* triclinic Pb3SiGe8 (P1, No. 1): AM05 (remark: doubtful: it includes the strain energy of another functional's geometry) E_mix (ref. PbGe2 and SiGe2, both Imm2) 20.46 meV atom⁻¹